Simulation summary

crystal, system, theory, remark, ⁷¹Ga quadrupolar coupling constant C_Q [MHz], asymmetry ηQ of the quadrupole coupling tensor
amorphous InGaZnO4 with a low mass density of 5.53 g cm⁻³, "Ga atom (with a share of the trapped electrons; neighbours O at 1.86, 1.86 and 1.93 Å; nearest metal In at 2.65 Å; 1.8 Å from the defect) at an O vacancy (charge 0; the missing O was bonded to 2 In and 1 Ga; nearest metals Ga at 1.8 Å, In at 1.8 Å, In at 2.7 Å, Ga at 2.9 Å and Zn at 3.3 Å)", LAK on r2SCAN geometries, such values missed their lab check; a learned potential made the glass, 12.4, 0.65